Computed values

Q: What does HSE12s give for the (11-20) face of trigonal CaScPt2Ga2 [P-3m1] (film thickness 6.6 Å)?
A: The computed electronic band gap is 0.0 eV.